Simulation summary

BaZn(BO3)F (P-6), Al on Zn's site, in the growth that favours it most | r²SCAN with HSE06 band edges | defect formation energy E^f for a mid-gap Fermi level: -0.26 eV
TiCuNaS₃ (Pnma), Cu-site Mg, defect formation energy minimized over growth conditions | r²SCAN with HSE06 band edges | defect formation energy E^f for a mid-gap Fermi level: 1.04 eV
Fe3Al2Si3 (P-1), As on Si's site, site 2i at 0.46 0.59 0.65, in the growth that favours it most | r²SCAN with HSE06 band edges (remark: further charges may be stable) | defect formation energy E^f for a mid-gap Fermi level: 1.64 eV
AuLaBaSeS₂ (Cmcm), S-site F, defect formation energy minimized over growth conditions | r²SCAN+rVV10 with HSE06 band edges (remark: further charges may be stable) | defect formation energy E^f for a mid-gap Fermi level: 2.04 eV
strontium yttrate (SrY₂O₄) (Cmcm), Y-site Mg, defect formation energy minimized over growth conditions | r²SCAN with HSE06 band edges | defect formation energy E^f for a mid-gap Fermi level: 0.59 eV
In₂ZnTe₃Se (P1), H interstitial, defect formation energy minimized over growth conditions | r²SCAN+rVV10 with HSE06 band edges | defect formation energy E^f for a mid-gap Fermi level: 1.55 eV
Ga₂Na₈O₇ (P2₁/c), Na-on-Ga antisite defect, 4e site at (0.19, 0.72, 0.15), most favorable growth conditions for the defect | r²SCAN with HSE06 band edges (remark: further charges may be stable) | defect formation energy E^f for a mid-gap Fermi level: 1.42 eV
half-Heusler BiNiDy, Bi-site Sb, defect formation energy minimized over growth conditions | r²SCAN with HSE06 band edges | defect formation energy E^f for a mid-gap Fermi level: 0.01 eV
wurtzite zinc monoselenide (P6₃mc), Se-site As, defect formation energy minimized over growth conditions | r²SCAN with HSE06 band edges (remark: further charges may be stable) | defect formation energy E^f for a mid-gap Fermi level: 0.47 eV
B1 strontium monotelluride, Te-site Sb, defect formation energy minimized over growth conditions | r²SCAN+rVV10 with HSE06 band edges | defect formation energy E^f for a mid-gap Fermi level: 0.62 eV
alpha-titanium nitride bromide (Pmmn), native Br interstitial, assuming phase equilibrium with the bulk decomposition products | r²SCAN+rVV10 with HSE06 band edges | defect formation energy E^f for a mid-gap Fermi level: 2.49 eV
magnesium orthogermanate (Mg₂GeO₄) (Pnma), Mg vacancy, Wyckoff 4a (0, 0, 0), at the chemical potential limit that most favors the defect | r²SCAN with HSE06 band edges | defect formation energy E^f for a mid-gap Fermi level: 2.83 eV